Computed values

HSE06 predicts that CeCaH$_{5}$ [I4$_{1}$md, tetragonal] has a calculated band gap E$_{g}$ of 1.49 eV.